First-principles data

Compound & Case & Functional & Remark & Electron-impact TICS at 10 eV [Å²] & Electron-impact TICS at 12 eV [Å²] & Electron-impact TICS at 15 eV [Å²] & Electron-impact TICS at 20 eV [Å²] & Electron-impact TICS at 30 eV [Å²] & Electron-impact TICS at 50 eV [Å²] \\
\hline
gaseous WCl2(OH) & name: dichloro(hydroxo)tungsten & binary-encounter-Bethe (BEB) theory on G0W0 levels//ωB97X-D3(BJ) & not checked against measurements & 0.313 & 0.782 & 2.70 & 6.12 & 10.5 & 13.8 \\
gaseous dmae & name: 2-dimethylaminoethoxyl radical & binary-encounter-Bethe (BEB) theory on G0W0 levels//ωB97X-D3(BJ) & not checked against measurements & 0.196 & 0.661 & 1.82 & 5.05 & 10.1 & 14.5 \\
gaseous PMe2(NEt2) & name: (diethylamino)dimethylphosphine & binary-encounter-Bethe (BEB) theory on G0W0 levels//ωB97X-D3(BJ) & not checked against measurements & 0.616 & 1.41 & 3.79 & 9.43 & 17.5 & 23.8 \\
gaseous As2 & name: diarsenic & binary-encounter-Bethe (BEB) theory on G0W0 levels//ωB97X-D3(BJ) & not checked against measurements & 0.167 & 1.50 & 3.24 & 5.46 & 7.86 & 8.86 \\
gaseous GeHCl & name: chlorogermylene & binary-encounter-Bethe (BEB) theory on G0W0 levels//ωB97X-D3(BJ) & not checked against measurements & 0.0579 & 0.474 & 1.84 & 3.87 & 6.33 & 7.83 \\
gaseous Pt(O2CH)2 & name: bis(formato)platinum & binary-encounter-Bethe (BEB) theory on G0W0 levels//ωB97X-D3(BJ) & not checked against measurements & 0.0697 & 0.721 & 2.34 & 5.46 & 10.4 & 15.0 \\
gaseous SiCl(OMe) & name: chloro(methoxo)silicon & binary-encounter-Bethe (BEB) theory on G0W0 levels//ωB97X-D3(BJ) & not checked against measurements & 0.0216 & 0.413 & 1.77 & 4.34 & 7.93 & 10.8 \\
gaseous BCl(NMe2)2 & name: chlorobis(dimethylamino)borane & binary-encounter-Bethe (BEB) theory on G0W0 levels//ωB97X-D3(BJ) & not checked against measurements & 0.280 & 0.983 & 3.04 & 7.96 & 15.2 & 21.1 \\